HISS predicts that the point defect Mg_Sn⁰ in SnLaMg (space group P63/mmc) (36 atoms/cell) has a near-Fermi-level density of states (DOS, window half-width ≈ 0.4 eV) of 0.427 states/eV per atom.